Computed values

When an S atom (bonded to 2 H, and to Si of the surface) of intact adsorbed H2S on bare β-Si3N4(10-10) (coverage 0.76 per nm²) is calculated with r²SCAN on r²SCAN+rVV10 geometries, the Bader charge of S (ground state) is -0.06 e. We ran r²SCAN on r²SCAN+rVV10 geometries on an S atom (in F3S; bonded to 3 F, and to O of the surface) of reacted SF4 (split into F3S (on O) and F (on Hf)) on hydroxylated monoclinic HfO2(-111), with 2.3 terminal OH and 2.3 bridging OH per nm² (coverage 0.76 per nm²) (remark: other products may be lower; less sure, as electrons probably drifted into a level that the hole pulls down) and found that its Bader charge of S (with the core hole, counting its charge) is 2.02 e and its adsorbate's gain of Bader electrons with the core hole (which overstates the charge transfer) is 0.58.